monoclinic GaSbSe in Cm, No. 8, at a pressure of 4 GPa | r²SCAN+rVV10 | largest Se–ligand distance in the first coordination shell 2.452 angstrom | volume change -11.00 %
CdHg2S2Se in Cmc21, at 1.5 GPa | HSE | largest Se–ligand distance in the first coordination shell 2.650 angstrom | volume change -2.507 %
orthorhombic Cd4PbSe5 in Imm2, No. 44 | HSE | largest Se–ligand distance in the first coordination shell 2.990 angstrom
triclinic Ga2TeSe2 in P1, No. 1, biaxially strained by -2.4% in the (001) plane | r²SCAN | largest Se–ligand distance in the first coordination shell 2.478 angstrom | (001) out-of-plane strain 0.709 %
monoclinic Au6CsFrSe4 in C2/m, No. 12, biaxially strained by +0.8% in the (010) plane | HSE | largest Se–ligand distance in the first coordination shell 2.447 angstrom | (010) out-of-plane strain -1.123 %
orthorhombic Sc2Se3 in Fddd, No. 70, +1.5% strain applied along the [001] axis | r²SCAN | largest Se–ligand distance in the first coordination shell 2.756 angstrom | average transverse strain -0.334 %
triclinic GaSe2 in P1, No. 1, +0.8% strain applied along the [100] axis | HSE | largest Se–ligand distance in the first coordination shell 2.503 angstrom
orthorhombic SnGe3Se3Te in Amm2, No. 38, biaxially strained by +2% in the (100) plane | HSE | largest Se–ligand distance in the first coordination shell 3.500 angstrom | (100) out-of-plane strain -0.986 %